Formula, Space group, Case, Functional, ΔEf [eV]
AgCuSnTe3, P2_1/m, "neutral copper-on-tellurium antisite (CuTe) (next to 3 Ag, 2 Sn and 1 Te), 24-atom supercell, referenced to the pure elements", DFT (PBEsol), 1.37
CoAgAl2, Fm-3m, "neutral Al-on-Ag antisite, 32-atom cell, from the pure elements", PET-OMat-S (machine-learned potential), 0.09
Ba2Pt3PdZn4, P-4m2, "neutral zinc vacancy (VZn) (site 2 of 3), 30-atom supercell, referenced to the pure elements", SevenNet-l3i5 (machine-learned potential), 1.18
Pd3Cu13, Amm2, "neutral palladium-on-copper antisite (PdCu) (site 3 of 7), palladium-rich, 32 atoms/cell", DFT (r2SCAN), -0.15